{"formula": "luzonite Ga3AlAs4", "case": "Ni interstitial defect (Ni_{i}), chemically ordered alloy", "xc": "DD-RSH-CAM", "remark": "this charge state isn't settled", "distance from the Ni atom to its nearest neighbour, As (charge +2) [Å]": 2.49, "distance from the Ni atom to its nearest neighbour, As (charge +1) [Å]": 2.38}